Calculated properties

## B2 CoFe(110), 12.1 Å film
DFT-r2SCAN results
magnetic moment: 2.38 μB/atom

## cubic ordered Na₁.₂₅Li₀.₇₅O (space group P4̄3m, #215)
DFT-PBEsol results
largest normal-mode wavenumber at the simulation cell's Brillouin-zone center: 439.9 cm-1

## rhombohedral Ti₂Si₃C₅ (space group R3m, #160)
DFT (LDA) results
theoretical max. energy gap near EF: 0.973 eV
theoretical HOMO-LUMO gap: 0.973 eV

## TiNbRu4Al2 (space group R-3m)
WC results
remark: doubtful: it includes the strain energy of another functional's geometry
E_form: -0.71 eV per atom

## trigonal Si₂CGe (space group P3m1, #156), neutral Vac_C, 36-atom cell
DFT-PBE results
density of states within about 0.4 eV of the Fermi energy: 0.191 states/eV per atom

## monoclinic ordered BiSbSe₁.₅Te₁.₅ (space group Cm, #8), free-standing 2D crystal, 2 layers
PBE+D3(BJ) results
remark: doubtful
IP: 5.37 eV

## monoclinic YAl₃N₄ (space group Cm, #8)
DFT-HSE06 results
theoretical energy gap: 3.62 eV

## SnGe2Sb2Te6 (space group Cm), Ga substituting for Ge (site 1 of 2), 1 in 6
r2SCAN+rVV10 results
density of states within about 0.4 eV of the Fermi energy: 0.177 states/eV per atom

## orthorhombic PdCo₃Si₈ (space group Cmmm, #65), neutral Nᵢ, 24-atom cell, from the pure elements
DFT-r2SCAN results
energy of formation: 1.43 eV

## rhombohedral Hf₂Ti₂P₃ (space group R3, #146), neutral Vac_Hf (next to 6 P and 3 Ti), 28-atom cell, from the pure elements
PET-OMat-S (machine-learned potential) results
energy of formation: 1.90 eV

## rhombohedral CdSiAs₂ (space group R3m, #160)
DFT-PBEsol results
density of states within about 0.2 eV of the Fermi energy: 0.299 states/eV per atom

## monoclinic Co₂Cu (space group C2/m, #12)
DFT-PBE results
density of states within about 0.2 eV of the Fermi energy: 0.868 states/eV per atom
electron spin polarization in an energy window around EF: -62.38 %
maximum atom-resolved spin moment: 1.594 μ_B

## NiAl2 (space group P-3m1)
LDA+SOC results
density of states within about 0.4 eV of the Fermi energy: 0.446 states/eV per atom

## NbWS2Se2 (space group P-6m2)
GFN1-xTB (tight binding) results
remark: doubtful: it relaxed to a cell whose proportions differ from the given one's by over 8%
density of states within about 0.4 eV of the Fermi energy: 0.576 states/eV per atom

## KLaPdO3 (space group C2/m)
MACE-MPA-0 (machine-learned potential) results
E_form: -2.12 eV per atom

## hexagonal ZrSiC₂ (space group P6₃mc, #186)
PBE0@PBE results
theoretical energy gap: 2.22 eV

## trigonal ordered In₀.₇₅Ga₀.₂₅Te₀.₂₅Se₀.₇₅ (space group P3m1, #156)
PBE+D3(BJ) results
E_form: -0.40 eV per atom

## trigonal ZrPCl (space group P3m1, #156), neutral Vac_Cl, under +2.4% of biaxial strain in the (0001) plane, 27-atom cell, from the pure elements
MACE-MPA-0+D3(BJ) (machine-learned potential) results
energy of formation: 3.69 eV

## orthorhombic ordered Mg₀.₅Zn₀.₅O (space group Amm2, #38), Cl_O (next to 2 Mg and 3 Zn), under -0.5% of biaxial strain in the (10-10) plane, 1 in 16
DFT-PBEsol results
unit-cell edge length a: 4.260 angstrom
b-axis lattice constant: 3.458 angstrom
cell length c: 6.273 angstrom
mean distance between the dopant and its 5 nearest neighbours: 2.364 angstrom
relative change in volume per atom: 3.583 %

## rhombohedral ordered Na₀.₅Li₀.₅NbO₃ (space group R3, #146), neutral Vac_Li, 40-atom cell, from the pure elements
DFT-PBE results
energy of formation: 4.77 eV

## Cs2IBr (space group I4/mmm), S substituting for Br, under -0.8% of biaxial strain in the (001) plane, 1 in 8
DFT-PBEsol results
substitution energy: 3.24 eV

## rock salt LaSb, neutral Sbᵢ, 32-atom cell
DFT (LDA) results
remark: doubtful
density of states within about 0.4 eV of the Fermi energy: 0.346 states/eV per atom

## NbP (space group I41md), (110) surface, 8.2 Å film
revPBE results
IP: 3.85 eV

## cubic InN(110), 10.7 Å film
MACE-MPA-0 (machine-learned potential) results
surface energy σ: 1.28 J m⁻²

## trigonal ordered WSe₀.₂₅Te₁.₇₅ (space group P3m1, #156), Nb_W (site 2 of 4), 1 in 12
optB88-vdW results
remark: doubtful: it includes the strain energy of another functional's geometry
substitution energy: -1.24 eV

## Ta2O5 (space group Cmmm), (010) surface, 19.5 Å film
HSE06@PBE results
CBM depth below vacuum: 4.04 eV
measured: Ta2O5 (phase not stated): electron affinity 3.3 eV

## rhombohedral MgGeO₃ (space group R32, #155)
DFT-PBE results
average electron effective mass: 0.30 m₀

## orthorhombic W₂MoSi₆ (space group C222, #21)
vdW-DF-C09 results
remark: doubtful: it includes the strain energy of another functional's geometry
E_form: -0.38 eV per atom

## rock salt KH(110), 7.9 Å film
DFT-HSE06 results
CBM depth below vacuum: 0.87 eV

## hexagonal Sc₃CuS₃Se₂ (space group P6̄2m, #189)
DFT-PBE results
mean high-frequency relative permittivity: 6.096
n∞ (orientational average): 2.469

## In, (001) surface slab, about 12 Å thick, with Mg for the outermost In
DFT-PBEsol results
remark: doubtful
density of states within about 0.2 eV of the Fermi energy: 0.416 states/eV per atom

## rhombohedral Ba₂PCl(112̄0) (space group R3̄m, #166), 6.9 Å film
SevenNet-l3i5+D3(BJ) (machine-learned potential) results
surface energy σ: 0.65 J m⁻²